Calculated properties

clean TiN(100) slab, N atom (in C2H6N; bonded to 2 C, and to Ti of the surface) of the adsorbed product of the step Zr(NMe2)4 → Zr(NMe2)3* + NMe2*, coverage = 0.86/nm2; r2SCAN on r2SCAN+rVV10 geometries (remark: the program warned about the relaxation's electronic state; the product may have lower forms); ground-state Bader charge of N: -1.24 e
Ti₂AlC in P6₃/mmc, hexagonal, N bound to the Ti vacancy, 2 Al and 2 Ti around N, after a single Al atom has migrated from its regular site to one normally occupied by Ti; DFT-r2SCAN; Bader charge on N: -2.04 e; V_Bader(N): 17.9 Å3
ZnSe, chlorine–nitrogen complex (ClSe–NSe), charge 0, atom: N with 4 Zn at 1.92 to 1.99 Å, part of the defect; DFT-r2SCAN; ground-state Bader charge of N: -1.44 e
wurtzite AlN in P63mc, Y on Al's site next to interstitial N, charge +3; DFT-r2SCAN; Bader charge on a single N atom at 2.8 Å from the defect centre: -2.37 e; Bader charge on a single N atom at 2.9 Å from the defect centre: -2.37 e; average net Bader charge of 2 nitrogen atoms at a distance of 3.1 Å from the defect centre: -2.25 e; Bader charge on a single Al atom at 3.1 Å from the defect centre: 2.40 e; Bader charge on a single Al atom at 3.3 Å from the defect centre: 2.40 e; Bader charge on a single N atom at 3.6 Å from the defect centre: -2.33 e
clean C54 TiSi₂(001) surface, N atom (bonded to 2 C and W, and to Ti of the surface) of intact adsorbed W(NtBu)2(NMe2)2, coverage = 0.64/nm2; r2SCAN on r2SCAN+rVV10 geometries (remark: the thin slab distorts; the surface is metastable, as it has a lower form; partly dissociated, with a bond stretched by over 18%; a bond of the surface opens); ground-state Bader charge of N: -1.25 e; atoms-in-molecules (AIM) charge on N with the core vacancy present and its charge counted: -1.20 e; increase in the adsorbate's Bader electron population with the core hole (an overestimate of the charge transfer): 0.64
bare MgO(100), N atom (bonded to 2 C and Zr, and to Mg of the surface; N-C 1.46 Å, N-Zr 2.09 Å, N-surface Mg 2.45 Å) of intact adsorbed Zr(NMe2)4, coverage 0.71 per nm²; r2SCAN on r2SCAN+rVV10 geometries; ground-state Bader charge of N: -1.32 e; atoms-in-molecules (AIM) charge on N with the core vacancy present and its charge counted: -1.22 e; increase in the adsorbate's Bader electron population with the core hole (an overestimate of the charge transfer): 0.14